Computed values

We ran HSE06 hybrid DFT on interstitial C near the interface of SiO2 on the polar faces of 4H-SiC (0.9 Å into the amorphous SiO2 from interface 2, the C face, (000-1), of 4H-SiC against SiO2, bonded to 2 O + 1 Si at charge +1, bonded to 2 O + 2 Si at charge -2) (remark: one site in one model; one charge is only metastable; includes a wider rearrangement of the stack; the defect moves or rebonds away from this site; its depth differs with its charge; this method missed its lab check; includes rebonding) and found that its vertical transition level for charge -1 to 0 above the VBM of 4H-SiC is 1.73 eV, its lattice relaxation energy following the vertical -1 → 0 transition is 1.67 eV and its ΔQ between the relaxed geometries of charge states 0 and -1 is 11.9 amu^½ Å.